Simulation summary

* BaSrNbO4 in I4mm: r²SCAN net magnetization 0.0 μB/atom
* K4InNp3Se8 in R-3m: r2SCAN+rVV10 J_s 0.29 T, Fermi-level spin polarization 79 %
* Ba2Ta2O7 in Imma: r²SCAN Ba 5p orbital occupancy per atom 5.9, occupied Ba 5p band center relative to the valence band maximum -10.36 eV, Ta 5d orbital occupancy per atom 2.3, occupied Ta 5d band center relative to the valence band maximum -3.57 eV, O 2p orbital occupancy per atom 5.1, occupied O 2p band center relative to the valence band maximum -2.16 eV
* Sr2In3Ge2 in C2/m: r²SCAN density of electronic states at ε_F 0.43 per eV per atom
* CaLaCo2 in Amm2: r²SCAN (remark: metallic, and in good metals electrons carry most of the heat) Pugh's ratio B/G 1.87, longitudinal sound velocity 3.50 km/s, shear-wave speed c_s 1.96 km/s, average sound velocity 2.18 km/s, T_Debye 226 K, amorphous limit of the lattice thermal conductivity 0.50 W m⁻¹ K⁻¹
* Sc4GaBiN in Cmcm: r²SCAN bare plasma frequency ω_pl 1.63 eV, root mean square (RMS) electron velocity on the Fermi surface 1.96 ×10⁵ m/s, ρλ 38.5 ×10⁻¹⁶ Ω m², min. plasma freq. 1.55 eV, ħω_p (max) 1.74 eV, product of resistivity and electron mean free path along the most favourable axis 33.1 ×10⁻¹⁶ Ω m²
* Sr2BrClF2 in P4mm: r²SCAN calculated energy gap 6.2 eV
* Fr2NaCeI6 in Fm-3m: r2SCAN+U electric field gradient V_zz at Fr 0.00 ×10²¹ V/m², electric field gradient V_zz at Na 0.00 ×10²¹ V/m², electric field gradient V_zz at Ce 0.00 ×10²¹ V/m², electric field gradient V_zz at I 10.5 ×10²¹ V/m², I quadrupolar asymmetry parameter η_Q 0.00, unsigned quadrupole coupling constant (QCC) of I 175 MHz
* Sr2CrZrO6 in I4/m: r2SCAN+U n-type DOS effective mass 1.8 m0, effective conduction band density of states (300 K) 6.2e+19 per cm³, energy separation to the next conduction band of the same spin 1.44 eV, hole effective mass 4.8 m0, hole DOS mass m_dh 7.5 m0, N_v at room temperature 5.1e+20 per cm³
* Cm3P2S in Immm: r²SCAN Cm 6d orbital occupancy per atom 2.1, Cm 5f orbital occupancy per atom 7.1, centroid of the occupied Cm 5f PDOS (E_F = 0) -3.82 eV, P 3p orbital occupancy per atom 3.7, P 3p-band center vs. E_F (occupied states) -2.95 eV, S 3p orbital occupancy per atom 4.5
* Pb2MgTeO6 in Fm-3m: r²SCAN energy separation between the two highest valence bands 0.00 eV
* RbCoOs2O8 in C2/m: r2SCAN+U ⟨V_Bader⟩(Rb) 26.0 Å3, ⟨V_Bader⟩(Co) 8.8 Å3, ⟨V_Bader⟩(Os) 13.9 Å3, ⟨V_Bader⟩(O) 16.3 Å3
* Cd(NH3)2S in C2/c: r2SCAN+rVV10 average Bader charge of Cd 1.03 e, average Bader charge of N -1.19 e, average Bader charge of H 0.41 e, average Bader charge of S -1.11 e
* NaTlFe2I8 in C2/m: HSE magnitude of the largest Fe magnetic moment within atomic spheres 3.88 Bohr magnetons, magnitude of the largest I magnetic moment within atomic spheres 0.13 Bohr magnetons
* LuPt in Pnma: r²SCAN ε′(633 nm) -0.09, dielectric loss factor ε″ at 633 nm wavelength 14
* MnAuTe4 in P2/m: r2SCAN + spin-orbit coupling magnetocrystalline anisotropy constant 3.44 MJ/m³, MAE 3.6 meV per magnetic atom, anisotropy field 31 T, dimensionless magnetic hardness (κ) 7.37, theoretical limit of the magnetic energy product (BH)_max 16 kJ/m³, spin part of the magnetisation 0.28 T